First-principles data

Task: estimate the DD-PBE0 on HSE06 geometries result for an Au-for-Si substitution (Au_Si) in beta-SiC (3C polytype, charge -1, spin 1, about C3v symmetry, nucleus: Si with 4 C at 1.83 to 1.89 Å, 3.16 Å from the atom with the most spin, mean of 3 alike) (remark: the ground state is unsure; the isotropic part lacks core polarization).
Answer: ²⁹Si isotropic hyperfine coupling constant 7.58 MHz and ²⁹Si anisotropic hyperfine parameter b (with A∥ = a + 2b) 0.16 MHz